Calculated properties

Task: estimate the optB86b-vdW on r2SCAN geometries result for iridium diffusing by the vacancy mechanism in HfB₂ in P6/mmm, No. 191 (substitutional on the Hf site, paired with a Hf vacancy, chemical potentials limited by the elemental phases or spontaneous vacancy formation, competing compounds neglected) (remark: the same calculation in r2SCAN missed its lab check; may not be converged with the cell's size; diffusion in real samples may be far faster).
Answer: Ea for diffusion, equilibrium cv, Hf-rich 9.14 eV and Ea for diffusion, equilibrium cv, B-rich 6.02 eV

Q: What does r2SCAN+rVV10 give for the band of the O-C stretch of CH3 bonded to O (mixed with the symmetric Hf-O stretch of O bonded to C and Hf; the higher in wavenumber of 2 such; one mode per cell) at the reacting site after the step Si-H* + Hf(OMe)4 → Si-Hf(OMe)3* + MeOH on Si(100)-(2×1), with one H on each dimer atom (1.2 nm² cell) (remark: not checked against measurements; the product may have lower forms)?
A: The infrared band strength per cell for out-of-plane polarisation is 100 km/mol.

Q: What does r2SCAN give for an In atom (bonded to 6 O and 1 H; to 6 O without the defect; 2.14 Å from the defect) at an O vacancy holding one H (charge +1; as H on metal; the missing O was bonded to 3 In and 1 Ga; nearest metals In at 2.1 Å, Ga at 2.2 Å, In at 2.2 Å, In at 2.5 Å and In at 3.4 Å) in non-crystalline In-Ga oxide of metal composition In:Ga = 3:1 (remark: such values missed their lab check, which had only other elements; a learned potential made the glass)?
A: The indium-115 quadrupolar coupling C_Q is 122 MHz and the electric-field-gradient (EFG) asymmetry η is 0.76.

Task: estimate the PBEsol result for the band of the bend of CH bonded to two C and Mo (mixed with the C-C stretch of CH bonded to two C and Mo; the higher in wavenumber of 2 such; one mode per cell) at the reacting site before the step C5H5* + H* → CpH (earlier: CpH dissociates at a bond to H) on Mo(110) with no preadsorbed species (cell area 1.1 nm²) (remark: such values missed their lab check in r2SCAN+rVV10).
Answer: harmonic vibrational wavenumber ν̃ 1307 cm⁻¹

Q: What does HSE06 ΔSCF on r2SCAN+rVV10 geometries give for a surface C atom (bonded to 3 H, and to N of the adsorbate; 1.0 Å below the adsorbate-free surface's top heavy atom) beside reacted NH (turned into CH4N (with CH3 from the slab, on Si)) on α-cristobalite SiO₂(101) surface with 2.4 OSi(CH3)3 and 2.4 OH groups per nm² (adsorbate coverage of 0.61 per nm²) (remark: its lab check passed, but had no case like this; one of several forms of this termination; other products may be lower)?
A: The binding energy Eb of the carbon 1s level with respect to the vacuum level of the surface without adsorbates (calibrated to one measured line) is 290.73 eV.

Q: What does RPBE//rev-vdW-DF2 give for the reaction SiHCl3* → SiCl3* + H* on Si-terminated TaSi2(10-12) precovered with 7.9 Si per nm² (1.53 nm² cell)?
A: The reverse barrier referenced to the products adsorbed separately is 1.10 eV and the transition-state energy relative to the gas-phase reactant is 1.29 eV.

Task: estimate the RPBE ΔSCF on r2SCAN+rVV10 geometries result for a C atom (bonded to 3 H and O; one of 3 alike) of intact adsorbed PO(OMe)3 on bare (111)-oriented copper surface (adsorbate coverage of 1.14 per nm²) (remark: its lab check passed, but had no case like this; the hole is probably overscreened in this small cell).
Answer: EB(C 1s) (EF = 0, calibrated to one experimental line) 287.29 eV

Task: estimate the HSE06 result for a complex of chlorine at the oxygen position and lanthanum at the zirconium position in baddeleyite (ZrO₂) (charge +1, spin 1/2, on the O site with 3 Zr at a mean 2.09 Å, about C1 symmetry, nucleus: Zr with 6 O at 2.04 to 2.23 Å and 1 Cl at 2.60 Å, 4.94 Å from the atom with the most spin) (remark: this charge is never the stable one; the isotropic part lacks core polarization).
Answer: anisotropic component (A∥ − A_iso)/2 of the ⁹¹Zr hyperfine tensor -3.44 MHz

Task: estimate the DD-PBE0 on HSE06 geometries result for Au on Mg's site in MgO in Fm-3m (charge +1, spin 1, about Oh symmetry, nucleus: Mg with 6 O at 2.07 to 2.14 Å, 3.02 Å from the atom with the most spin, mean of 12 alike) (remark: the isotropic part lacks core polarization).
Answer: isotropic hyperfine constant a(²⁵Mg) 0.48 MHz and ²⁵Mg axial hyperfine parameter b (A∥ = a + 2b) -0.09 MHz

Task: estimate the optB88-vdW//rev-vdW-DF2 result for CH3 adsorbed on Ru(0001) precovered with 11.8 O per nm² (1.02 nm² cell) (remark: the same calculation in rev-vdW-DF2 missed its lab check on clean surfaces).
Answer: chemisorption or physisorption energy (negative if bound) -1.57 eV and shift in adsorption energy vs. the clean surface (positive if weaker) 0.76 eV

Q: What does HSE06 give for N on P's site next to Si on Ga's site in zinc-blende GaP in F-43m (charge 0, spin 1/2, about Cs symmetry, nucleus: Ga with 1 N at 2.12 Å and 3 P at 2.39 to 2.41 Å, 3.29 Å from the atom with the most spin) (remark: probably depends on the cell's size; rough, as it's sensitive to the k-mesh; the isotropic part lacks core polarization)?
A: The ⁶⁹Ga principal hyperfine coupling constant (smallest in magnitude) is 210 MHz, the ⁶⁹Ga principal hyperfine coupling constant (second largest in magnitude) is 211 MHz and the largest-magnitude principal value of the ⁶⁹Ga hyperfine tensor is 236 MHz.

Q: What does HSE06 give for a Si dangling bond (backed by three Si, a model of the Pb1 centre) near the interface of SiO2 on Si(001) (model 2) (1.1 Å into the Si from interface 2, total charge 0, reaction: Si• + HF → Si-F + H) (remark: one path at one site in one model; the released atom ends up bonded, not free; an end point may not be fully relaxed; the products have a lower arrangement; not checked against measurements)?
A: The energy change from the isolated neutral dangling bond and gaseous HF to the final state is -0.05 eV.

Task: estimate the HSE06 (partly with r2SCAN force constants) + T-matrix and Boltzmann transport result for an interstitial aluminum atom in zinc-blende BP in F4̄3m, No. 216 (charge state +2, 1 unpaired electron, free-carrier scattering neglected) (remark: the same calculation in r2SCAN missed its lab check on dopants that give free carriers; leaves out scattering by the defect's spin or reorientation; from a small supercell, whose images affect the defect strongly; the force constants are rough).
Answer: lattice thermal conductivity at 300 K for a defect concentration of 1 × 10¹⁷ cm⁻³ 534 W/m-K, kL (300 K, defect conc. 1e18 cm⁻³) 521 W/m-K, phonon contribution to the thermal conductivity at 300 K with 1 × 10¹⁹ defects per cm³ 435 W/m-K, lattice thermal conductivity (LTC) with 1 × 10^20 defects/cm^3 at T = 300 K 237 W/m-K and lattice part of the thermal conductivity at 300 K with 1 × 10²¹ defects per cm³ 97.2 W/m-K

Task: estimate the PBEsol on HSE06 geometries result for a complex of magnesium at the aluminum position and zinc at the aluminum position in alpha-Al₂O₃ (charge +1, spin 3/2, about C1 symmetry, nucleus: O with 2 Al at 1.85 to 1.93 Å, 1 Mg at 1.95 Å and 1 Zn at 1.98 Å, 4.2 Å from the atom with the most spin).
Answer: isotropic ¹⁷O HFCC -7.85 MHz, ¹⁷O dipolar hyperfine coupling T (A∥ = a_iso + 2T) -12.3 MHz, ¹⁷O quadrupole coupling constant -4.81 MHz and ∫(ρ↑ − ρ↓) dV over the atom's Voronoi cell 0.285 electrons

Task: estimate the r2SCAN on r2SCAN+rVV10 geometries result for an I atom (bonded to Ti, and to 2 Ni of the surface) of intact adsorbed TiI4 on clean NiSi(010) (Pnma setting, b the shortest axis) (adsorbate coverage of 0.89 per nm²) (remark: the thin slab distorts; the surface is metastable, as it has a lower form; partly dissociated, with a bond stretched by over 18%; at best metastable, as a reacted form is lower).
Answer: Q_Bader of I (ground state) -0.31 e, Bader charge on I in the core-hole state, including the charge of the hole 0.02 e and change in adsorbate Bader electron population from the ground state to the core-hole state (overestimates electron transfer) 0.77

Task: estimate the r2SCAN+rVV10 result for the reaction Si-Si + H2S → Si-SH + H-Si of one molecule with one Si-Si bond in H₁₂Si₁₀₈ model of a-Si:H with 10% H (at one 2.39 Å bond picked for a low transition state, with the attacked Si bonded to 4 Si, and the leaving Si to 4 Si at angles of 94°, 120° and 124° to the bond, with the molecule beside it, before it reacts) (remark: a learned potential made the glass).
Answer: partial charge of the attacked silicon from Bader analysis 0.18 e, QTAIM charge of the leaving Si atom -0.04 e, net Bader charge on the reacting molecule's S -0.03 e and Bader charge of the transferred hydrogen 0.00 e

Q: What does r2SCAN give for cubic BN (F-43m) doped with Ge on 3.12% of the N sites (2.7×10²¹ cm⁻³) (neutral dopant in a 3m configuration, repeated periodically, cell clamped at the dopant-free r2SCAN lattice, SO coupling ignored) (remark: not checked against measurements; another form is close in energy, and other methods may prefer it)?
A: The shift on doping of the fourth-lowest level into which the valence band edge splits (majority spin) is 1.776 eV and the spectral weight of the fourth-lowest level into which the valence band edge splits (majority spin) is 15 %.

Q: What does PBEsol give for the band of the rock of NH2 bonded to Si (mixed with the antisymmetric Si-N stretch of NH bonded to two Si; 4 modes per cell) at the reacting site before the step N-H* + HfCl4 → N-HfCl3* + HCl on β-Si₃N₄(0001) with surface densities of 6.0 nm⁻² for NH₂ and 6.0 nm⁻² for NH (cell area 1.5 nm²) (remark: not checked against measurements; less sure, as it couples to atoms that were held)?
A: The infrared band strength per cell for out-of-plane polarisation is 8.6 km/mol.

Q: What does harmonic transition-state theory on optB88-vdW//rev-vdW-DF2 give for the reaction Rh(EtCp)(cod)* + O* → Rh(cyclo[C(CHCH3)CHCHCHCH])(cod)* + OH* on Rh(211) (cod: 1,5-cyclooctadiene) (remark: the same calculation in rev-vdW-DF2 missed its lab check on barriers; an adsorbate's ring lies on the surface, and has nearly left its metal; the barrier may be far too high, as the path may not begin at the reactant's lowest pose)?
A: The log10 of the forward rate constant in s⁻¹ at 200 °C, per site at unit coverages is -1.6, the log10 of the forward rate constant in s⁻¹ at 300 °C, per site at unit coverages is 0.8 and the log10 of the forward rate constant in s⁻¹ at 400 °C, per site at unit coverages is 2.5.

Q: What does HSE06 on r2SCAN geometries give for an O atom (bonded to 3 In and 1 Zn at 1.95 to 2.23 Å) in amorphous In-Ga-Zn-O (In:Ga:Zn = 1:1:2) (quenched structure 8, no defects) (remark: such values missed their lab check; a learned potential made the glass)?
A: The C_Q (e²qQ/h) of ¹⁷O is -1.91 MHz.

Task: estimate the HISS result for a near-interface hydrogen interstitial in a-Al₂O₃/ML-WSe₂ (0.4 Å into the monolayer WSe2 from interface 2, bonded to 1 O at charge +1, bonded to 1 Al at charge -1, Fermi level at the VBM of monolayer WSe2, against H2 molecules) (remark: one site in one model; its depth differs with its charge; not checked against measurements).
Answer: formation energy (q = -1) 2.57 eV

Task: estimate the RPBE//r2SCAN+rVV10 result for the reaction SiCl2(g) + CH3* → CH2(SiHCl2)* (insertion in a surface bond) at a surface Si atom on (112̄0)-oriented 4H-SiC with an otherwise H-saturated surface (with H bound to one C next to the site, in a cell of 1.07 nm²) (remark: not checked against measurements).
Answer: energy of adsorption of the unreacted species (exothermic taken as negative) 0.06 eV and product energy relative to the isolated reactants -1.02 eV

Q: What does HSE06 on r2SCAN geometries give for an O atom (bonded to 2 In, 1 Ga and 1 Zn; 2.63 Å from the defect) at an O vacancy with one H 2.5 Å away (charge -1; as H on metal; the missing O was bonded to 3 In; the metals nearest to the vacant site are In at 1.9 Å, In at 2.2 Å, In at 2.4 Å, In at 2.5 Å and Ga at 3.6 Å) in amorphous In-Ga-Zn-O (In:Ga:Zn = 5:1:6) (remark: such values missed their lab check; a learned potential made the glass; it may ionize in a larger cell; metals trap two of the electrons, and in HSE06 such forms are almost never as stable as charge +1; includes a lasting rearrangement of the glass)?
A: The C_Q (e²qQ/h) of ¹⁷O is 1.84 MHz.

Q: What does rev-vdW-DF2 give for an ordered monolayer of the amine C6H7N (R-NH2 → RNH2*, R = phenyl) on bare (111)-oriented gold surface (packing density 4.58 molecules/nm², 2 per supercell) (remark: this kind of calculation missed its lab check; such tilts were far too large; without the herringbone reconstruction; no molecule is bonded to the surface)?
A: The mean θ_tilt (tail axis to surface normal) is 44 degrees.

Q: What does PBEsol (partly with r2SCAN force constants) + T-matrix and Boltzmann transport give for interstitial F in alpha-Ga2O3 in R-3c (charge -1, no free-carrier scattering, 1e20 defects/cm³) (remark: the same calculation in r2SCAN missed its lab check on dopants that give free carriers; the defect's scattering is probably a little low)?
A: The average phonon-defect scattering rate at 1.5 THz due to force-constant changes only is 0.69 ns⁻¹, the average phonon-defect scattering rate at 2 THz due to force-constant changes only is 2.1 ns⁻¹, the average phonon-defect scattering rate at 3 THz due to force-constant changes only is 14 ns⁻¹, the average phonon-defect scattering rate at 4 THz due to force-constant changes only is 52 ns⁻¹, the average phonon-defect scattering rate at 6 THz due to force-constant changes only is 64 ns⁻¹ and the average phonon-defect scattering rate at 8 THz due to force-constant changes only is 110 ns⁻¹.

Q: What does DD-RSH-CAM give for Ru on Sc's site in cubic Sc2O3 in Ia-3 (on the 8a site with 6 O neighbours at a mean 2.12 Å)?
A: The E_ZPL (electron capture, initial charge +1) is 3.77 eV, the relaxation energy for electron capture in charge state +1 is 1.12 eV, the mean phonon energy Eph for capture of an electron by the +1 charge state is 80 meV, the Huang–Rhys factor S (lower bound, electron capture, q = +1) is 13.9, the classical barrier for electron capture by multiphonon emission at a center of charge +1 is 1.57 eV and the peak photon energy emitted if electron capture by the +1 charge state is radiative is 2.65 eV.

Task: estimate the r2SCAN+rVV10 result for bixbyite-type Y₂O₃(111) prehydroxylated with 3.1 OH/nm² in bridge sites, after uptake of 1.0 HCl/nm² (1.94 nm² surface cell) (remark: a rebuilt layer, which a real surface needn't reach; from a provisional projection).
Answer: pre-modification mean ICOHP of the back bonds to O that survive, at surface Y that becomes bonded to 1 added Cl -3.46 eV and avg. ICOHP (Y–O back bonds, intact), after modification, surface Y bound to 1 added Cl -3.36 eV

Q: What does PBEsol on HSE06 geometries give for a complex of strontium at the hafnium position and an oxygen vacancy defect in o-HfO₂ in Pca2₁, No. 29 (charge +1, spin 1/2, on the O site with 3 Hf at a mean 2.10 Å, about C1 symmetry, nucleus: O with 3 Hf at 2.10 to 2.19 Å and 1 O at 2.19 Å, 2.19 Å from the atom with the most spin) (remark: this charge is never the stable one; the electron may be partly the host's own)?
A: The isotropic ¹⁷O HFCC is -38.8 MHz, the ¹⁷O dipolar hyperfine coupling T (A∥ = a_iso + 2T) is -64.5 MHz, the ¹⁷O quadrupole coupling constant is -5.90 MHz and the ∫(ρ↑ − ρ↓) dV over the atom's Voronoi cell is 0.415 electrons.

Task: estimate the r2SCAN+rVV10 result for anatase TiO2 with 3 Sc for Ti and 1 interstitial Sc in 12 formula units (lowest arrangement found, stress-free, space group P1, the ideal anatase cell's axes a ≤ b) (remark: this method missed its lab check; the cell is polar, so this may be a frozen ferroelectric's response).
Answer: fraction of the c-axis ionic permittivity due to the soft mode 0.11

Task: estimate the PBE0-D3(BJ)/SMD//B3LYP-D4 result for HF-mediated Si–Ge bond scission in the SiGe model cluster SiH₂(GeH₃)-GeH₃ in water (no additional explicit H2O molecules, 1 mol/L etchant, direct route without an adduct) (remark: this method missed its lab check).
Answer: G(reactant complex) − G(separated reactants) at 25 °C 19.1 kJ/mol, activation free energy with respect to the isolated reactants at 25 °C (Si–Ge scission with Si–F formation and H transfer) 186.6 kJ/mol and product-complex free energy at 25 °C, referenced to the free reactants -53.7 kJ/mol

Q: What does r2SCAN+rVV10 give for GaN(101̄0) with 1.0 × 10¹⁴ NH₂ cm⁻² replaced by F, starting from one NH₂ per top Ga and one H per top N (0.99 nm² surface cell)?
A: The broken backbonds per supercell is 0.

Q: What does r2SCAN on r2SCAN+rVV10 geometries give for a surface Co atom (bonded to 9 Co, and to Zr of the adsorbate; 0.2 Å below the adsorbate-free surface's top heavy atom) beside intact adsorbed ZrCl4 on bare (0001)-oriented cobalt surface (adsorbate coverage of 1.19 per nm²)?
A: The Q_Bader of Co (ground state) is -0.44 e, the Bader charge on Co in the core-hole state, including the charge of the hole is -0.46 e, the spin magnetic moment localised on the cobalt site in the ground state (GS) is 1.31 μ_B and the spin moment on the cobalt atom in the core-hole final state is 0.20 μ_B.